DFT results

formula & space group & case & functional & remark & result \\
\hline
4H-SiC & P63mc & Ga on Si's site next to a vacancy of C, on the hexagonal site of Si and the quasi-cubic site of C, net spin 1 μB at charge 0 and 0 μB at charge -1, in a metastable form at charge 0 & HISS & - & mass-weighted displacement ΔQ between the charge states (0/-1) 2.29 amu^½ Å; largest displacement of an atom between the charge states (0/-1) 0.18 Å \\
α-Al2O3 & R-3c & interstitial Rh, net spin 1 μB at charge 0 and 0 μB at charge -1 & r²SCAN & - & mass-weighted displacement ΔQ between the charge states (0/-1) 8.87 amu^½ Å; largest displacement of an atom between the charge states (0/-1) 0.71 Å \\
beta-trisilicon tetranitride & - & Feᵢ center, overall spin moment 2 μB when the defect charge is -2, 1 μB when it is -3 & r²SCAN & the same atoms are lower as another defect; may be a broken-symmetry spin state & mass-weighted displacement ΔQ between the charge states (-2/-3) 2.56 amu^½ Å; largest displacement of an atom between the charge states (-2/-3) 0.28 Å \\
wurtzite GaN & P63mc & Au on Ga's site, net spin 2 μB at charge 0 and 1 μB at charge -1 & HSE & - & mass-weighted displacement ΔQ between the charge states (0/-1) 2.52 amu^½ Å; largest displacement of an atom between the charge states (0/-1) 0.15 Å \\